First-principles data

At the r²SCAN level, Mg3CuAu6 (P21/m) shows an E$_{f}$ of -0.4 eV atom⁻¹.
At the r2SCAN+rVV10 level, C$_{14}$H$_{5}$AsO$_{5}$S$_{2}$W (#2) shows an E$_{f}$ of -0.2 eV atom⁻¹.
At the r²SCAN level, Ag$_{4}$GaIn$_{3}$Sr$_{2}$ (#115) shows an E$_{f}$ of -0.3 eV atom⁻¹.
At the r²SCAN level, Pd$_{5}$Te (#12) shows an E$_{f}$ of -0.2 eV atom⁻¹.
At the r²SCAN level, AgAu$_{2}$Sn$_{4}$ (#12) shows an E$_{f}$ of 0.0 eV atom⁻¹.
According to r²SCAN, AlCoFeSi (#47) has an E$_{f}$ of -0.4 eV atom⁻¹.
At the r²SCAN level, AgNi$_{6}$Y$_{12}$ (#204) shows an E$_{f}$ of -0.3 eV atom⁻¹.
At the r2SCAN+rVV10 level, BiCaFS$_{2}$ (#129) shows an E$_{f}$ of -2.0 eV atom⁻¹.